Calculated properties

compound  space group  case  functional  remark  result
FrAu3S2  No. 164  -  PET-MAD-S 1.6 (machine-learned potential)  without LO-TO splitting  ω_max(Γ) 330 cm⁻¹
Sr2H4SeS3  No. 8  uniaxial strain ∥ [001]: -1%  r2SCAN+D3(BJ)  -  elastic strain energy 0.140 meV per atom; longitudinal stress in uniaxial tension (+) or compression (−) -0.196 GPa
Lu2RuNi3  No. 166  biaxial ε∥ = -1.2%, (10-10) plane  r2SCAN  -  volume per atom 14.8 Å³/atom
Y2Cu2GeSn  No. 187  -  PBEsol  -  C33 101.5 GPa; C44 61.40 GPa; Poisson's ratio (Voigt–Reuss–Hill average) 0.243; longitudinal acoustic velocity (polycrystalline average) 4.871 km/s; polycrystalline transverse sound velocity 2.836 km/s; Debye temperature from elastic constants 346.0 K
Ir2SnGeSe8  No. 2  -  rVV10  -  D(E) averaged from about 0.4 eV below to about 0.4 eV above EF 0.646 states/eV per atom; polycrystalline shear modulus in the Voigt-Reuss-Hill approximation 15.20 GPa; E_VRH 41.10 GPa; highest phonon frequency at q = 0 for the cell used in the calculation 202.3 cm⁻¹; Poisson's ratio (Voigt–Reuss–Hill average) 0.352
calcium indate  No. 63  -  PBEsol  -  low-frequency dielectric constant 21.8
Mg3MoP4  Pmn21  +0.5% uniaxial strain along [100]  PET-OMAD-S (machine-learned potential)  -  wavenumber of the lowest-lying optical phonon at the Brillouin zone centre (negative if imaginary) 48.93 cm⁻¹
TiGe  No. 187  cell parameters taken from SnGe  HSE06  -  total magnetic moment per atom 0.25 μB per atom
CsK3BeBi2  No. 160  -  PET-OMat-S (machine-learned potential)  -  polycrystalline shear modulus in the Voigt-Reuss-Hill approximation 4.33 GPa; E_VRH 11.37 GPa; highest phonon frequency at q = 0 for the cell used in the calculation 625.3 cm⁻¹; energy of mixing ΔE_mix (reference states: Cs4BeBi2 and K4BeBi2, both in space group R-3m) 11.6 meV per atom; Poisson's ratio (Voigt–Reuss–Hill average) 0.314; longitudinal acoustic velocity (polycrystalline average) 2.140 km/s
Ti6Zn2AlIn3  No. 107  -  r2SCAN  -  density 6.349 g/cm³; nearest-neighbor distance averaged over all atoms 2.824 Å; a 4.115 Å; unit-cell edge length c 24.39 Å; average distance from Al to its 12 nearest neighbors 2.907 Å; average distance from In to its 12 nearest neighbors 2.960 Å
Pb4CdSnSe6  No. 164  -  r2SCAN  -  harmonic average of the effective mass of holes over crystal directions 0.194 m_e
InAlSn2  No. 123  -  PBEsol  -  heat of formation 0.06 eV atom⁻¹